Compound & Symmetry & Case & Method & Remark & Result \\
\hline
chalcopyrite BeGeN$_{2}$ & - & temperature: 300 & Boltzmann equation in r2SCAN & - & isotropic average of the lattice thermal conductivity at 300 K at the r2SCAN level 79.0 W m-1 K-1; minimum over directions of the lattice thermal conductivity κ$_{l}$ at 300 K from r2SCAN Boltzmann transport 74.29 W m-1 K-1; lattice thermal conductivity anisotropy ratio κ$_{max}$/κ$_{min}$ at 300 K (BTE, r2SCAN) 1.19; mean relative phonon linewidth at 300 K (BTE, r2SCAN) 0.20 %; relative coherence contribution to the lattice thermal conductivity at 300 K (BTE, r2SCAN) 0.00 % \\
Li2MgCrRe2B6P12 & Cm & (130) surface, no spin & r2SCAN & may be polar & E$_{surf}$ 1.76 J/m^2 \\
CaTi4O8 & P-1 & - & r2SCAN+U & - & largest atomic magnetic moment 0.65 μB; magnetization 0.00 T; E(lowest non-FM order) − E(FM) -3 meV per magnetic atom \\
cubic bismuth stannate & - & - & HSE06 & - & magnetic moment per atom 0.00 μB/atom \\
CdI2-type GeI2 & P-3m1 & - & r2SCAN+rVV10 & - & magnetic moment per atom 0.00 μB/atom \\
LaPdSb & P6$_{3}$mc & - & r2SCAN & - & calculated energy gap 0.00 eV \\
Ca9Zr5Sn4N18 & C2/m & - & TASK & - & calculated energy gap 2.05 eV \\
LiHoMgWN$_{4}$ & Pna2$_{1}$ & - & r2SCAN, for one domain at 0 K & - & unsigned longitudinal piezoelectric modulus d in the c direction 136.1 pC/N \\